Computed values

[PBEsol on HSE06 geometries] HfZrO4 (hafnium zirconate) (Pc), W(Hf)-O(i), polar orthorhombic phase, Hf and Zr in alternate (001) planes, charge +1, spin 1/2, about C1 symmetry, nucleus: O with 1 W at 2.04 Å, 2 Zr at 2.15 to 2.34 Å and 1 Hf at 2.49 Å, 2.57 Å from the atom with the most spin (remark: this charge is never the stable one): isotropic ¹⁷O hyperfine coupling a = -3.34 MHz, axial ¹⁷O hyperfine coupling b (A∥ = a + 2b) = -3.36 MHz, quadrupole coupling eQVzz/h of ¹⁷O = -2.53 MHz, net spin on the atom (in its Voronoi cell) = 0.017 electrons
[DFT-HSE06] baddeleyite-type hafnium(IV) oxide, Ca(Hf)-S(O), charge -1, spin 1/2, on the O site with 3 Hf at a mean 2.08 Å, about C1 symmetry, nucleus: O with 3 Hf at 2.08 to 2.15 Å, 2.57 Å from the atom with the most spin (remark: this charge is never the stable one): isotropic ¹⁷O hyperfine coupling a = -7.37 MHz, axial ¹⁷O hyperfine coupling b (A∥ = a + 2b) = -4.93 MHz, net spin on the atom (in its Voronoi cell) = 0.029 electrons, net s spin on the atom (in its PAW sphere) = 0.001 electrons, net p spin on the atom (in its PAW sphere) = 0.023 electrons
[DD-PBE0 on HSE06 geometries] monoclinic zirconium(IV) oxide (P2_1/c), Ge(Zr)-Ti(Zr), charge +1, spin 1/2, about C1 symmetry, nucleus: O with 3 Zr at 2.12 to 2.22 Å and 1 Ti at 2.37 Å, 2.51 Å from the atom with the most spin (remark: a lower, rearranged state exists): isotropic ¹⁷O hyperfine coupling a = -5.22 MHz, axial ¹⁷O hyperfine coupling b (A∥ = a + 2b) = -3.56 MHz, quadrupole coupling eQVzz/h of ¹⁷O = -0.96 MHz, net spin on the atom (in its Voronoi cell) = 0.018 electrons
[DFT-HSE06] corundum (aluminum(III) oxide), Ir(i), charge +2, spin 1/2, about Ci symmetry, nucleus: O with 4 Al at 1.85 to 1.99 Å, 4.68 Å from the atom with the most spin, mean of 2 alike: isotropic ¹⁷O hyperfine coupling a = -5.10 MHz, axial ¹⁷O hyperfine coupling b (A∥ = a + 2b) = -0.90 MHz, quadrupole coupling eQVzz/h of ¹⁷O = 2.29 MHz, field-gradient asymmetry η = 0.66, net spin on the atom (in its Voronoi cell) = 0.005 electrons, net s spin on the atom (in its PAW sphere) = 0.001 electrons
[DD-PBE0 on HSE06 geometries] B1 magnesium monoxide, Na(Mg)-V(O), charge 0, spin 1/2, about C4v symmetry, nucleus: O with 6 Mg at 2.09 to 2.14 Å, 3.67 Å from the atom with the most spin, mean of 4 alike: isotropic ¹⁷O hyperfine coupling a = -16.1 MHz, axial ¹⁷O hyperfine coupling b (A∥ = a + 2b) = -2.99 MHz, net spin on the atom (in its Voronoi cell) = 0.020 electrons
[DD-PBE0 on HSE06 geometries] monoclinic gallium sesquioxide, Fe(Ga)-S(O), charge 0, spin 5/2, on the O site with 3 Ga at a mean 1.91 Å and the Ga site with 6 O at a mean 2.00 Å, about C1 symmetry, nucleus: O with 2 Ga at 1.83 to 1.93 Å and 1 Fe at 1.97 Å, 1.97 Å from the atom with the most spin: isotropic ¹⁷O hyperfine coupling a = -15.1 MHz, axial ¹⁷O hyperfine coupling b (A∥ = a + 2b) = -2.73 MHz, quadrupole coupling eQVzz/h of ¹⁷O = 4.40 MHz, net spin on the atom (in its Voronoi cell) = 0.133 electrons
[PBEsol on HSE06 geometries] α-quartz silicon(IV) oxide, Ga(Si)-K(i), charge +1, spin 1/2, about C1 symmetry, nucleus: O with 1 Si at 1.69 Å and 1 Ga at 1.93 Å, with the most spin (remark: HSE06, which gave the structure, may spread the hole too far): isotropic ¹⁷O hyperfine coupling a = -21.6 MHz, axial ¹⁷O hyperfine coupling b (A∥ = a + 2b) = -77.8 MHz, quadrupole coupling eQVzz/h of ¹⁷O = -6.16 MHz, net spin on the atom (in its Voronoi cell) = 0.507 electrons
[DFT-HSE06] HfSiO4 (I41/amd), B on Si's site next to interstitial H, charge -1, spin 1/2, about C1 symmetry, nucleus: O with 1 Si at 1.65 Å and 2 Hf at 2.10 to 2.12 Å, 2.61 Å from the atom with the most spin (remark: this charge is never the stable one): isotropic ¹⁷O hyperfine coupling a = -65.6 MHz, axial ¹⁷O hyperfine coupling b (A∥ = a + 2b) = -8.12 MHz, quadrupole coupling eQVzz/h of ¹⁷O = -2.42 MHz, field-gradient asymmetry η = 0.65, net spin on the atom (in its Voronoi cell) = 0.060 electrons, net s spin on the atom (in its PAW sphere) = 0.007 electrons